DFT results

## ZnO(0001) (wurtzite, hydroxylated, 5.6 bridging OH/nm²), surface Zn atom (bonded to H and 3 O; 1.2 Å below the adsorbate-free surface's top heavy atom) beside reacted trisilylamine (split into H8NSi3 (on O and Zn) and H (on Zn)), adsorbed at a surface density of 0.92 × 10¹⁴ per cm²
PBEsol ΔSCF on r2SCAN+rVV10 geometries results
remark: its lab check passed, but had no case like this; the slab has an unscreened polarization field; the slab's own field lowers the top's lines by roughly 0.2 eV against the substrate's; its calibration, in a metal, may not carry over; other products may be lower
Zn 2p3/2 binding energy (referenced to the vacuum level of the adsorbate-free surface, calibrated to one measured line): 1024.09 eV